Calculated properties

At the r²SCAN level, La₃NiGaS₇ (P6₃, No. 173) shows a molecular-field ordering temperature of 117 K and a Weiss temperature θW of -116 K.
According to r²SCAN+rVV10, Sn-119 Mossbauer data on SnPo (R3m, No. 160) has a tin quadrupole splitting Δ of 0.13 mm/s, an electric field gradient (EFG) Vzz at tin nuclei of -1.54 ×10²¹ V/m² and an asymmetry parameter η of the Sn EFG tensor of 0.00.
According to r²SCAN+rVV10, a-Se-Sb (33 at.% Sb, balance Se) (remark: this method failed its lab check; its conductivities tend to be low) has a harmonic Allen-Feldman heat conductivity at 300 K of 0.153 W/(m K) and a thermal diffusivity coefficient at 300 K of 0.118 mm²/s.
According to r²SCAN+rVV10, Se2F (P1) has a square root of the per-axis mean-square displacement (MSD) of Se at 298 K of 0.143 Å and a square root of the per-axis mean-square displacement (MSD) of F at 298 K of 0.195 Å.
At the r²SCAN with HSE06 band edges level, a W substitutional on Bi (WBi) in Sr₂Bi₂O₇ (Imma, No. 74) (Wyckoff 4d, x = 0.25, y = 0.25, z = 0.75, chemical potentials from the competing phases the host would decompose into) (remark: further charges may be stable) shows an E_form (EF at midgap) of -0.45 eV.
At the r²SCAN + spin-orbit coupling level, SrMnCuAs₂ (I4̄m2, No. 119) shows an orbital magnetic moment of manganese with spins along c of 0.016 μ_B, an orbital magnetic moment of arsenic with spins along c of 0.004 μ_B, an orbital contribution to the Mn magnetic moment with spins oriented along the a axis of 0.017 μ_B and an orbital contribution to the As magnetic moment with spins oriented along the a axis of 0.005 μ_B.
At the r²SCAN + spin-orbit coupling level, Be₅Te₃Se₂ (I4̄m2, No. 119) shows an undoped Seebeck coefficient at 900 K of -278 uV/K.
According to r²SCAN+rVV10, RbVP₂S₇ (C2, No. 5) has a Rb a-axis RMS displacement at 298 K of 0.172 Å, a Rb rms displacement from equilibrium along b, ⟨u_b²⟩^(1/2), at 298 K of 0.261 Å, a u_rms,∥c(Rb, 298 K) of 0.157 Å, a V a-axis RMS displacement at 298 K of 0.105 Å, a V rms displacement from equilibrium along b, ⟨u_b²⟩^(1/2), at 298 K of 0.109 Å and a u_rms,∥c(V, 298 K) of 0.130 Å.
According to r²SCAN, CoIrGaAl (P4mm) has an electric field gradient (EFG) Vzz at iridium nuclei of -2.44 ×10²¹ V/m² and an asymmetry parameter η of the Ir EFG tensor of 0.00.
At the r²SCAN+rVV10 level, F-43m AlP(100) on F-43m GaP(100), fit 2 shows an ideal work of adhesion of 3.07 J/m².
At the r²SCAN level, BeSnAsP (Cc, No. 9) shows a hole effective mass including the polaron correction of 0.28 m_e.
At the HSE06 level, a random solid solution of CdₓMg₁₋ₓSiAs₂ (x = 0.25) (I4̄2d, No. 122) shows a theoretical bandgap bowing coefficient b of 0.05 eV.